{"formula": "Ti6CoNi5", "sg": "C2/m", "xc": "DFT-r2SCAN", "closest Ti–Ni contact distance [angstrom]": 2.46, "closest Ti–Co contact distance [angstrom]": 2.51}
{"formula": "NiO₆Se₂Tl₂", "sg": "C2/m, No. 12", "xc": "r2SCAN+U+rVV10", "average electron effective mass [m0]": 22.00}
{"formula": "thulium rhodium germanide (TmRhGe)", "sg": "Pnma, No. 62", "xc": "DFT-r2SCAN", "G [GPa]": 63.2, "Young's modulus [GPa]": 164, "Poisson's ratio (μ)": 0.30, "mass density [g/cm³]": 10.6, "bulk modulus [GPa]": 136, "universal elastic anisotropy (AU)": 0.29}
{"formula": "intermetallic Sr₃LaIn₄", "sg": "P4/mmm, No. 123", "xc": "DFT-r2SCAN", "volume per atom [A^3/atom]": 32.8}
{"formula": "calcium pyrovanadate (Ca₂V₂O₇)", "sg": "C2/m, No. 12", "xc": "r2SCAN shifted to the HSE06 gap", "refractive index extrapolated to infinite wavelength": 1.92, "high-frequency dielectric constant": 3.69, "n(589 nm)": 1.97, "birefringence Δn at long wavelengths": 0.087, "refractive-index anisotropy at 589 nm": 0.091, "reciprocal dispersive power": 25}
{"formula": "Rh3PdB2", "sg": "C2/m", "xc": "DFT-r2SCAN", "4d orbital population per Rh atom (occupied states)": 8.2, "EF-referenced center of mass of the occupied Rh 4d partial DOS [eV]": -2.91, "4d orbital population per Pd atom (occupied states)": 9.2, "EF-referenced center of mass of the occupied Pd 4d partial DOS [eV]": -2.90, "2p orbital population per B atom (occupied states)": 2.3, "EF-referenced center of mass of the occupied B 2p partial DOS [eV]": -4.49}
{"formula": "intermetallic ZrNiAuAl", "sg": "P6̄m2, No. 187", "xc": "DFT-r2SCAN", "Al quadrupolar coupling constant CQ (absolute value) [MHz]": 13.9, "frequency of the uppermost Al NQR line [MHz]": 4.16}
{"formula": "I₂MgN₂", "sg": "C2/m, No. 12", "xc": "r2SCAN+rVV10", "2p orbital population per N atom (occupied states)": 3.0, "DOS-weighted average of E − E_VBM over occupied N 2p states [eV]": -5.29, "5p orbital population per I atom (occupied states)": 5.6, "DOS-weighted average of E − E_VBM over occupied I 5p states [eV]": -1.41}
{"formula": "intermetallic Y₂Ni₄CuGa₃", "sg": "P4̄m2, No. 115", "xc": "DFT-r2SCAN", "Y-4d N(EF) per eV per Y atom": 0.70, "Ni-3d N(EF) per eV per Ni atom": 0.53, "Cu-3d N(EF) per eV per Cu atom": 0.13, "Ga-4s N(EF) per eV per Ga atom": 0.042, "Ga-4p N(EF) per eV per Ga atom": 0.47}
{"formula": "strontium calcium plutonium telluride (SrCa₂PuTe₄)", "sg": "P2/m, No. 10", "xc": "r2SCAN+rVV10", "volume per atom [A^3/atom]": 33.2}
{"formula": "scandium manganese germanide (Sc₂MnGe₂)", "sg": "C2/m, No. 12", "xc": "DFT-r2SCAN", "K0 [GPa]": 94}
{"formula": "Ho₂Na₃SbSe₆", "sg": "C2/m, No. 12", "xc": "DFT-HSE06", "remark": "4f levels left out", "theoretical Eg^dir [eV]": 3.03, "theoretical Eg (with SOC) [eV]": 2.75, "theoretical direct band gap with SOC [eV]": 2.89}